Computed values

When a (103)-oriented surface of TaFe2B2 (space group I4/mmm) is calculated with r2SCAN, the workfunction is 4.03 eV.
We ran r2SCAN on the (021) surface of ZrNiH3 (space group Cmcm) (no spin) and found that its workfunction is 4.66 eV.